h-BN on monolayer WSe2, model's 84 B atoms bonded to three N in the h-BN in a stack by PBEsol on HSE06+D3(BJ) geometries (remark: atoms' shifts narrowly missed their lab check; one small model of the interface) => mean initial-state B 1s binding-energy shift (relative to the mean line inside the h-BN) 0.00 eV, lowest initial-state B 1s binding-energy shift (relative to the mean line inside the h-BN) 0.00 eV, highest initial-state B 1s binding-energy shift (relative to the mean line inside the h-BN) 0.02 eV